When tetragonal Pt2CoFe (P4/mmm) is calculated with DFT-r2SCAN, the largest atomic moment is 3.28 μB, the magnetisation is 1.28 T and the size of the spin polarisation at Fermi level is 56 %.